Calculated properties

Crystal, Symmetry, Functional, Formation energy per atom [eV atom⁻¹], measured
Rb2NaP, P63/mmc, DFT-r2SCAN, -0.4, -
Gd2S3-type Y2O3, Pnma, DFT-HSE06, -3.6, "Y2O3 (Ia-3): formation enthalpy -1908.5 kJ/mol, or -3.9561 eV/atom"